According to r²SCAN+rVV10, Sb(SO4)F (space group P-1, No. 2) has a quadrupolar coupling at the ¹²¹Sb nucleus of 16.25 mm/s.